DFT results

1. MnN<sub>2</sub>O<sub>6</sub> in #205, +2% [111] uniaxial strain, lateral dimensions fixed: DFT-PBEsol hole mass (harmonic mean over directions) 3.590 m_e, largest spin moment on one atom 4.494 μB, energy relative to the unstrained cell 0.395 meV/atom, uniaxial stress, positive in tension 1.134 GPa
2. rhombohedral KNbO<sub>3</sub>: DFT (LDA) (remark: doubtful: the result may have an error that comes from the set-up or the analysis) hole mass (harmonic mean over directions) 1.432 m_e
3. InGaScAlO<sub>6</sub> in #146, uniaxial [0001] strain of -0.5%: DFT (LDA) (remark: doubtful) hole mass (harmonic mean over directions) 1.935 m_e
4. Mg2Hg3Te5 in Imm2: PW91 hole mass (harmonic mean over directions) 0.121 m_e
5. W<sub>4</sub>SSe<sub>6</sub>Te in #8, under biaxial strain of -0.75% in the (100) plane: optB88-vdW hole mass (harmonic mean over directions) 0.953 m_e
6. Sr<sub>3</sub>Ti<sub>2</sub>SnO<sub>9</sub> in #123, uniaxial [001] strain of -1.6%: DFT-PBE (remark: doubtful) hole mass (harmonic mean over directions) 1.157 m_e
7. ordered Ge<sub>0.125</sub>Si<sub>0.875</sub>C in #160, under biaxial strain of +1.6% in the (0001) plane: DFT-r2SCAN hole mass (harmonic mean over directions) 0.628 m_e, energy relative to the unstrained cell 9.841 meV/atom, mean in-plane stress, positive in tension 9.060 GPa
8. rock-salt MgO, uniaxial [110] strain of -0.75%: PBE+D3(BJ) hole mass (harmonic mean over directions) 0.865 m_e, energy relative to the unstrained cell 0.612 meV/atom, uniaxial stress, positive in tension -2.418 GPa
9. GeHfO<sub>3</sub> in #87: DFT-PBEsol (remark: doubtful) hole mass (harmonic mean over directions) 1.512 m_e
10. Sr3HfTi2O9 in P4/mmm, -0.5% biaxial strain in the (100) plane: DFT-r2SCAN (remark: doubtful) hole mass (harmonic mean over directions) 1.256 m_e
11. ordered W<sub>0.25</sub>Mo<sub>0.75</sub>Te<sub>2</sub> in #44, pressurized to 3 GPa: optB88-vdW hole mass (harmonic mean over directions) 1.233 m_e
12. RbKH<sub>4</sub>N<sub>2</sub> in #6, +1.5% [100] uniaxial strain, lateral dimensions fixed: DFT-PBEsol (remark: doubtful) hole mass (harmonic mean over directions) 1.502 m_e
13. alpha-Si<sub>3</sub>N<sub>4</sub>: GLLB-SC hole mass (harmonic mean over directions) 1.488 m_e
14. MgCdTe2 in R3m, +1.5% biaxial strain in the (0001) plane, other dimensions held: DFT-PBEsol hole mass (harmonic mean over directions) 0.355 m_e, energy relative to the unstrained cell 3.874 meV/atom, mean in-plane stress, positive in tension 1.280 GPa
15. LaYSc<sub>2</sub>O<sub>6</sub> in #8, uniaxial [100] strain of +2.25%: DFT-PBEsol (remark: doubtful) hole mass (harmonic mean over directions) 1.652 m_e
16. SnSi<sub>5</sub>C<sub>6</sub> in #8, under biaxial strain of -1.2% in the (001) plane: DFT-PBE hole mass (harmonic mean over directions) 0.556 m_e
17. Ga<sub>2</sub>NBr in #187: rVV10 hole mass (harmonic mean over directions) 1.489 m_e
18. Nb<sub>2</sub>O<sub>5</sub> in #55, under biaxial strain of +0.75% in the (010) plane: DFT-PBE (remark: doubtful) hole mass (harmonic mean over directions) 5.385 m_e
19. Hf2ZrSnS8 in I-42m: DFT-PBE hole mass (harmonic mean over directions) 0.605 m_e
20. GaAlP2 in P-4m2, -0.5% biaxial strain in the (001) plane: DFT-PBE hole mass (harmonic mean over directions) 0.271 m_e, energy relative to the unstrained cell 0.489 meV/atom, mean in-plane stress, positive in tension -0.676 GPa
21. Ge7Si3 in R3m, +0.8% biaxial strain in the (10-10) plane: GFN1-xTB (tight binding) (remark: doubtful: the gap is so narrow that the bands may be inverted) hole mass (harmonic mean over directions) 0.093 m_e
22. LaYAl<sub>2</sub>O<sub>6</sub> in #121: DFT-PBE hole mass (harmonic mean over directions) 1.087 m_e
23. Mg<sub>2</sub>InAlO<sub>5</sub> in #194: DFT-PBEsol (remark: doubtful) hole mass (harmonic mean over directions) 2.266 m_e
24. cubic SrHfO<sub>3</sub> in #221: DFT-PBE (remark: doubtful) hole mass (harmonic mean over directions) 1.298 m_e
25. tetragonal BaTiO3 in P4mm, -1.5% biaxial strain in the (100) plane: revPBE hole mass (harmonic mean over directions) 1.144 m_e
26. BaSnS<sub>2</sub> in #14, under biaxial strain of +3% in the (010) plane: DFT (LDA) hole mass (harmonic mean over directions) 0.525 m_e, mean in-plane stress, positive in tension 2.397 GPa
27. Ca<sub>2</sub>WMoO<sub>8</sub> in #5, uniaxial [010] strain of -1.2%: optB88-vdW (remark: doubtful) hole mass (harmonic mean over directions) 3.464 m_e
28. BaB<sub>2</sub>ZrO<sub>6</sub> in #148, under biaxial strain of +1% in the (0001) plane: DFT-PBEsol (remark: doubtful) hole mass (harmonic mean over directions) 2.519 m_e
29. Pb2ZrTiO6 in Pmm2, -2.25% biaxial strain in the (001) plane: DFT-PBE (remark: doubtful) hole mass (harmonic mean over directions) 0.555 m_e
30. Na<sub>2</sub>SiO<sub>3</sub> in #36, under biaxial strain of +2.4% in the (010) plane: DFT-PBEsol (remark: doubtful) hole mass (harmonic mean over directions) 3.245 m_e
31. ordered Mg<sub>0.4</sub>Zn<sub>0.6</sub>O in #8: DFT (LDA) (remark: doubtful) hole mass (harmonic mean over directions) 0.741 m_e
32. BeZnSeTe in P3m1: optB88-vdW hole mass (harmonic mean over directions) 0.333 m_e, shear modulus (Hill average) 31.12 GPa, Young's modulus (Hill average) 78.95 GPa, elastic constant C11 97.58 GPa, elastic constant C12 35.96 GPa